DFT results

Sr3Sc2O5Br2 (I4/mmm) by r²SCAN → total magnetic moment per atom 0.00 μ_B/atom
Nd3SbO7 (Cmcm), (201) surface by r²SCAN → γ_surf 1.44 J/m2